DFT results

[optB88-vdW] monoclinic ordered Sn0.5Ge0.5 (Cm), P_Ge (site 4 of 4), 1 in 16: N(E) within ~0.4 eV of E_F = 0.232 states/eV per atom
[HSE06] hexagonal BaMoO3 (P63/mmc), neutral V_Ba (site 1 of 2), 40-atom cell: N(E) within ~0.4 eV of E_F = 0.308 states/eV per atom
[PBEsol] MgCd4S3Te2 (I-4m2): lowest zone-center optical phonon frequency (negative if imaginary) = 30.51 1/cm
[PBEsol] cubic copper thiophosphate (Cu3PS4) (P-43m), neutral S_Cu, 32-atom cell: N(E) within ~0.4 eV of E_F = 0.281 states/eV per atom